Calculated properties

According to r2SCAN meta-GGA, NiPd4 [I4/m] has a density of 11.25 g/cm³, an energy above competing phases of 24 meV/atom, a cohesive energy of 4.20 eV/atom and a states at Fermi level of 0.93 per eV per atom.
At the r2SCAN meta-GGA level, Al8C3N4 [R-3m, no. 166] shows an energy of formation of -0.86 eV per atom.
According to r2SCAN meta-GGA, Sc5AsS6 [P1, no. 1] has a net moment of 0.00 μB per atom.
According to revTPSS, Ti2ZnN [Cmcm, no. 63] has a net moment of 0.00 μB per atom.
At the r2SCAN meta-GGA level, W4GeSi7 [P4mm] shows an energy of formation of -0.24 eV per atom.
At the r2SCAN meta-GGA level, a MgTi4N5(105) slab [Immm, no. 71] shows a work function of 2.83 eV.
According to r2SCAN+D4, Bi3SbTe6 [R-3m, no. 166] has a volume of 34.9 Å³ per atom.
According to r2SCAN+rVV10, the (01-12) surface of Li5Si2 [R-3m] has a surface energy of 0.88 J/m².
At the DFT (PBEsol) level, a Ba2PdPb(001) slab [P21/m, no. 11] shows a work function of 1.92 eV.
According to r2SCAN meta-GGA, VNi3 [P21/m, no. 11] has a density of 8.68 g/cm³, an energy above competing phases of -46 meV/atom, a cohesive energy of 4.88 eV/atom and a states at Fermi level of 0.64 per eV per atom.
At the HSE06 hybrid DFT level, Ba3BiI3 [I4132, no. 214] shows a calculated least direct gap of 1.81 eV and a calculated band gap with spin-orbit coupling of 1.44 eV.
According to r2SCAN+rVV10, Zn2GaSbN4 [Pna21, no. 33] has a volume of 12.3 Å³ per atom.